Computed values

Q: What does r2SCAN+D3(BJ)-ATM give for Rb2TeCl4I2 (#139) (at a pressure of 4.5 GPa) (remark: without LO-TO splitting)?
A: The highest Γ-point phonon frequency is 302 cm⁻¹.

Task: estimate the WC result for CaNiC (#131) (fixed CaNiN cell) (remark: without LO-TO splitting).
Answer: highest Γ-point phonon frequency 930 cm⁻¹

Task: estimate the r2SCAN meta-GGA result for MgZrIrGa (F-43m) (remark: without LO-TO splitting).
Answer: highest Γ-point phonon frequency 313 cm⁻¹

Task: estimate the GGA-PBEsol result for LiZnPO4 (I-4) (-1% uniaxial strain along [100]) (remark: without LO-TO splitting).
Answer: highest Γ-point phonon frequency 1003 cm⁻¹